PBEsol on HSE06 bands+SOC gives ordered Sn₀.₂₅Si₀.₇₅ [P4̄m2, No. 115] (uniaxial strain ∥ [100]: -1.5%) (remark: doubtful) a μn (directional avg., T = 300 K) of 1894 cm² V⁻¹ s⁻¹, an electron mobility along the stress direction at 300 K of 1307 cm² V⁻¹ s⁻¹, a mean electron mobility transverse to the applied stress at 300 K of 2187 cm² V⁻¹ s⁻¹, an isotropically averaged hole mobility (T = 300 K) of 2418 cm² V⁻¹ s⁻¹, a 300 K mobility of holes in the loading direction of 4719 cm² V⁻¹ s⁻¹ and a mean hole mobility transverse to the applied stress at 300 K of 1267 cm² V⁻¹ s⁻¹.
PBEsol on HSE06 bands+SOC gives wurtzite BP (uniaxial strain ∥ [112̄0]: -1.6%) (remark: doubtful) a μn (directional avg., T = 300 K) of 3643 cm² V⁻¹ s⁻¹, an electron mobility along the stress direction at 300 K of 2918 cm² V⁻¹ s⁻¹, a mean electron mobility transverse to the applied stress at 300 K of 4006 cm² V⁻¹ s⁻¹, an isotropically averaged hole mobility (T = 300 K) of 3376 cm² V⁻¹ s⁻¹ and a mean hole mobility transverse to the applied stress at 300 K of 2198 cm² V⁻¹ s⁻¹. Experimentally, unstrained BP (sphalerite, F-43m) has a hole mobility of 70 cm²/(V s) (300 K, low-temperature form). Experimentally, unstrained BP (zincblende, F-43m) has an electron mobility of 120 cm²/(V s).
PBEsol on HSE06 bands+SOC predicts that SnKSb [P3m1, No. 156] has a μn (directional avg., T = 300 K) of 1603 cm² V⁻¹ s⁻¹, an electron mobility (⊥ c, 300 K) of 1857 cm² V⁻¹ s⁻¹, an electron mobility μe in the c direction at 300 K of 1096 cm² V⁻¹ s⁻¹, an isotropically averaged hole mobility (T = 300 K) of 296.2 cm² V⁻¹ s⁻¹, a basal-plane μp at 300 K of 186.0 cm² V⁻¹ s⁻¹ and a hole mobility μh along [001] at 300 K of 516.4 cm² V⁻¹ s⁻¹.
PBEsol on HSE06 bands+SOC gives InScYN₃ [Imm2, No. 44] a μn (directional avg., T = 300 K) of 218.6 cm² V⁻¹ s⁻¹, a μn (∥ strain plane, avg., 300 K) of 153.7 cm² V⁻¹ s⁻¹, an electron mobility perpendicular to the strained plane at 300 K of 348.5 cm² V⁻¹ s⁻¹, an isotropically averaged hole mobility (T = 300 K) of 90.33 cm² V⁻¹ s⁻¹, a mean in-plane hole mobility at 300 K (plane of strain) of 63.44 cm² V⁻¹ s⁻¹ and a hole mobility μ⊥ at 300 K (perpendicular to the strain plane) of 144.1 cm² V⁻¹ s⁻¹.
PBEsol on HSE06 bands+SOC gives RhKO₂ [R3m, No. 160] a μn (directional avg., T = 300 K) of 19.86 cm² V⁻¹ s⁻¹, an electron mobility (⊥ c, 300 K) of 22.78 cm² V⁻¹ s⁻¹ and an electron mobility μe in the c direction at 300 K of 14.02 cm² V⁻¹ s⁻¹.
PBEsol on HSE06 bands+SOC gives tetragonal GeO₂ (uniaxial strain ∥ [001]: +2%) a μn (directional avg., T = 300 K) of 485.4 cm² V⁻¹ s⁻¹, an electron mobility along the stress direction at 300 K of 602.4 cm² V⁻¹ s⁻¹ and a mean electron mobility transverse to the applied stress at 300 K of 426.9 cm² V⁻¹ s⁻¹.
PBEsol on HSE06 bands+SOC predicts that bct Si [I4/mmm] (remark: doubtful) has a μn (directional avg., T = 300 K) of 1391 cm² V⁻¹ s⁻¹, an electron mobility (⊥ c, 300 K) of 1649 cm² V⁻¹ s⁻¹, an electron mobility μe in the c direction at 300 K of 876.0 cm² V⁻¹ s⁻¹, an electron mobility along the stress direction at 300 K of 876.0 cm² V⁻¹ s⁻¹, a mean electron mobility transverse to the applied stress at 300 K of 1649 cm² V⁻¹ s⁻¹ and an isotropically averaged hole mobility (T = 300 K) of 803.2 cm² V⁻¹ s⁻¹. Measurements on Si (cubic, Fd-3m) find an electron mobility of 1500 cm²/(V s) (298 K). Measurements on Si (diamond cubic) find an electron mobility of 0.135 m²/(V s) (300 K, intrinsic). Measurements on Si (diamond cubic, Fd-3m) find an electron mobility of 0.14 m²/(V s), or 1400 cm²/(V s) (298 K). Measurements on Si (phase not stated) find a hole mobility of 500 cm²/(V s) (300 K, doping 1e15 cm-3).
PBEsol on HSE06 bands+SOC gives Cd2SeTe [P-4m2] (-2.25% uniaxial strain along [001]) a μn (directional avg., T = 300 K) of 967.6 cm² V⁻¹ s⁻¹, an electron mobility along the stress direction at 300 K of 987.0 cm² V⁻¹ s⁻¹, a mean electron mobility transverse to the applied stress at 300 K of 957.9 cm² V⁻¹ s⁻¹, an isotropically averaged hole mobility (T = 300 K) of 63.05 cm² V⁻¹ s⁻¹, a 300 K mobility of holes in the loading direction of 58.60 cm² V⁻¹ s⁻¹ and a mean hole mobility transverse to the applied stress at 300 K of 65.27 cm² V⁻¹ s⁻¹.